Computed values

When the solute Bi on the (110) surface of Mo [Im-3m] (unreconstructed, with the step along [1-11], on the vicinal (5 4 -1) surface with terraces 11.5 Å wide, one Bi per 8.1 Å of step, with Bi as an adatom on the terrace) is calculated with PBEsol (remark: converged only to about 0.04 eV), the work function change relative to the clean surface is -0.10 eV.